Simulation summary

Within DFT-LDA, ZrAg2CuLiSe4 (space group P-42m, No. 111) (remark: doubtful: it includes the strain energy of another functional's geometry) is found to have an energy of mixing ΔE_mix (reference states: LiAg3ZrSe4 and LiCu3ZrSe4, both in space group P-43m) of -13.99 meV/atom.

Within HSE, ZrAgCu2LiSe4 (space group P-42m, No. 111) (remark: doubtful: the cell and its end members may not have kept one structure) is found to have an energy of mixing ΔE_mix (reference states: LiAg3ZrSe4 and LiCu3ZrSe4, both in space group P-43m) of -9.056 meV/atom.